First-principles data

[r2SCAN meta-GGA] Ru (P63/mmc), Ar migration by the interstitial mechanism, at the highest saddle for diffusion within the (001) plane, Ar next to 7 Ru: d_min(Ar-Ru) = 2.08 Å, shortest distance from Ar to any Ru site of the undistorted host lattice = 1.51 Å, Ar jump distance = 1.60 Å